Crystal; Symmetry; Case; Method; Remark; Result
MgScAlO₄; R3m; at 2 GPa; GGA-PBEsol; -; V/N 10.6 Å³/atom
cubic perovskite CsCaCl₃; -; +3% biaxial strain in the (110) plane; HSEsol; -; calculated smallest direct gap 6.463 eV
Ga₆AlP₇; R3m; +1% uniaxial strain along [11-20]; GFN1-xTB (tight binding); -; V/N 22.5 Å³/atom
CuInSe2; -; sheet; GGA-PBE; -; formation energy per atom -0.28 eV per atom
GaAl₂PAs₂; Imm2; -; HSE06@PBE; -; calculated energy gap 2.17 eV
CuPt-ordered In₂PAs; -; -2% biaxial strain in the (0001) plane; PET-OMat-S (machine-learned potential); -; "energy relative to the unstrained structure 8.225 meV per atom; average of the two in-plane principal stresses (tension taken as positive) -2.428 GPa"
Ta₂NbN₃; P3; -1.6% uniaxial strain along [11-20]; GGA-PBEsol; doubtful: the average over energy may be far from the value at the Fermi level itself, and can even change the other way; average DOS within approximately ±0.4 eV of the Fermi level 0.123 states/eV per atom
MnAs₂F₁₂; I4̄2d; -; r²SCAN; -; total magnetic moment per atom 0.33 Bohr magnetons per atom
Mg₄TeSe₃; R3m; -3% biaxial strain in the (0001) plane; RPBE; -; "energy relative to the unstrained structure 13.06 meV per atom; average of the two in-plane principal stresses (tension taken as positive) -2.414 GPa"
ScInN₂; Amm2; -; rev-vdW-DF2; -; calculated energy gap 0.81 eV
HfZrO4; Pc; +2% biaxial strain in the (010) plane, other dimensions held; PET-OMat-S (machine-learned potential); -; "energy relative to the unstrained structure 14.05 meV per atom; average of the two in-plane principal stresses (tension taken as positive) 9.532 GPa"
BaSrZr₂S₆; P6̄m2; at 0.5 GPa; GGA-PBE; -; relative volume change -1.155 %